Computed values

crystal & space group & system & functional & remark & result \\
\hline
Cs$_3$H$_2$F & Immm, #71 & - & DFT (r2SCAN) & - & volume per atom 30.2 Å3/atom \\
chalcopyrite ZnSnAs$_2$ & I$\bar{4}$2d, #122 & -0.5% equibiaxial strain in (001) & optPBE-vdW & - & lowest ω$_{opt}$(Γ) (< 0 if imaginary) 59.04 cm^-1 \\
dolomite (CaMgC$_2$O$_6$) & - & +0.5% [0001] uniaxial strain & vdW-DF3-opt1 & - & E(ε) − E(0) 0.046 meV per atom; uniaxial stress σ (positive in tension) 0.428 GPa \\
Ga$_4$NP$_2$As & Pmm2, #25 & - & hybrid DFT (HSE06) & - & calculated E$_{gap}$ 1.01 eV \\
Ba$_2$CrNbO$_6$ & Fm$\bar{3}$m, #225 & - & r²SCAN+SOC & not the ground state & magnetic moment per atom 0.30 Bohr magnetons per atom \\
CsLi$_2$Sb & R$\bar{3}$m, #166 & - & DFT (PBEsol) & - & electron effective mass m* 0.22 m_0 \\
CaAg$_3$Ga$_2$ & Cmmm, #65 & - & DFT-LDA & - & density of states within about 0.2 eV of the Fermi energy 0.332 states/eV per atom \\
Mg3Al2O6 & R3m & - & DFT (PBEsol) & without LO-TO splitting & highest-frequency Γ mode without LO–TO splitting 738 cm^-1 \\
ScZrF$_6$ & Fm$\bar{3}$m, #225 & - & hybrid DFT (HSE06) & - & ΔH$_f$ -3.80 eV per atom \\
CsRbYInO$_4$ & P2/m, #10 & - & mTASK & - & hole effective mass (harmonic mean over directions) 1.217 m_0 \\
Zn$_6$TiO$_8$ & Fm$\bar{3}$m, #225 & - & DFT (PBEsol) & - & hole effective mass (harmonic mean over directions) 0.857 m_0; polycrystalline shear modulus in the Voigt-Reuss-Hill approximation 55.59 GPa; Young's modulus (Voigt–Reuss–Hill average) 149.5 GPa; second-order elastic constant C$_{11}$ 215.6 GPa; second-order elastic constant C$_{12}$ 132.2 GPa \\
Cu$_2$CdTiS$_4$ & I$\bar{4}$2m, #121 & -1.5% [100] uniaxial strain & r²SCAN50 & - & calculated direct band gap 4.809 eV \\
Rb$_2$VCl$_3$F & Immm, #71 & - & DFT (r2SCAN) & not the ground state & volume per atom 25.2 Å3/atom \\
CuTlGeS4 & I-4 & - & DFT (PBEsol) & - & Θ$_D$ (elastic) 229.5 K \\
SrMg2In2 & I4/mmm & - & DFT (r2SCAN) & - & density of states within about 0.2 eV of the Fermi energy 0.422 states/eV per atom \\
Ca$_3$SnSe$_4$ & P4/mmm, #123 & pressurized to 2 GPa & r²SCAN+D3(BJ) & - & calculated E$_{gap}$ 0.41 eV \\
K$_4$CdAs$_2$ & R$\bar{3}$m, #166 & pressurized to 4 GPa & DFT (PBEsol) & - & calculated E$_{gap}$ 0.96 eV \\
MnRh2Ga & Fm-3m & - & PBEsol+DMFT & - & largest screened d-shell local moment in the paramagnetic phase 3.896 μ_B; max. d-shell μ$_{inst}$ 4.014 μ_B \\
Al$_6$PAs$_4$Sb & P3m1, #156 & - & HISS & - & electron effective mass m* 0.37 m_0 \\
Cu$_2$CoCrO$_4$ & C2/m, #12 & - & PET-OMat-S (machine-learned potential) & - & polycrystalline shear modulus in the Voigt-Reuss-Hill approximation 58.03 GPa; Young's modulus (Voigt–Reuss–Hill average) 154.3 GPa; Poisson's ratio ν$_H$ in the Hill approximation 0.330; longitudinal sound velocity v$_l$ (polycrystalline) 6.264 km/s; aggregate shear-wave velocity V$_S$ 3.158 km/s; Θ$_D$ (elastic) 477.3 K \\
HfV$_2$N & P4/nmm, #129 & - & PET-OMat-S (machine-learned potential) & - & second-order elastic constant C$_{44}$ 52.96 GPa; Poisson's ratio ν$_H$ in the Hill approximation 0.321; longitudinal sound velocity v$_l$ (polycrystalline) 5.713 km/s; aggregate shear-wave velocity V$_S$ 2.931 km/s; Θ$_D$ (elastic) 416.9 K \\
Sr4SbPBr2 & I-4m2 & at 4 GPa & DFT (r2SCAN) & doubtful & static ε$_r$ 11.5 \\
CuAuSn & F-43m & on the lattice of CuInSn & DFT-LDA & - & density of states within about 0.2 eV of the Fermi energy 0.369 states/eV per atom; avg. Fermi velocity v$_F$ 11.26 10⁵ m/s \\
Ta3Al5 & Cmmm & - & MS2 & - & density of states within about 0.2 eV of the Fermi energy 0.489 states/eV per atom \\